DFT-PBE predicts that tetragonal Zr<sub>2</sub>HfPb<sub>3</sub>O<sub>9</sub> (P4/mmm, no. 123) has a volume per atom of 14.6 Å³ per atom.

DFT-PBE gives tetragonal AlAsO<sub>4</sub> (aluminum arsenate) (I-4, no. 82) (under biaxial strain of +1.6% in the (001) plane) a computed E<sub>g</sub> (direct) of 4.468 eV.

MS2 predicts that tetragonal GaAlAg<sub>2</sub>Se<sub>4</sub> (I-4, no. 82) has a formation energy of -0.51 eV per atom.

PET-MAD-S 1.6 (machine-learned potential) predicts that orthorhombic B<sub>3</sub>PAs<sub>2</sub> (Imm2, no. 44) (under biaxial strain of +2.4% in the (100) plane) (remark: without LO-TO splitting) has a highest-frequency Γ mode without LO–TO splitting of 711 cm-1.

DFT (LDA) gives BaSO4 (F-43m) a computed bandgap of 4.31 eV.

DFT-PBE predicts that orthorhombic Ni<sub>2</sub>PtMn (Pmmm, no. 47) (-0.5% uniaxial strain parallel to [001]) has a cell parameter a of 2.697 angstrom, a b-axis lattice constant of 3.645 angstrom, a c-axis lattice parameter of 5.225 angstrom, a density of 11.88 g/cm^3, a ⟨d<sub>NN</sub>⟩ of 2.591 angstrom and a shortest Mn–neighbor distance in the first coordination shell of 2.607 angstrom.

SevenNet-l3i5+D3(BJ) (machine-learned potential) predicts that trigonal Mo<sub>4</sub>S<sub>7</sub>Se (P3m1, no. 156) has a bulk elastic modulus of 61 GPa.

DFT (LDA) predicts that cubic AgTe<sub>3</sub> (Im-3m, no. 229) (remark: doubtful) has an electronic DOS in a window of about ±0.2 eV centered on the Fermi energy of 0.383 states/eV per atom and an average Fermi velocity of 8.461 10⁵ m/s.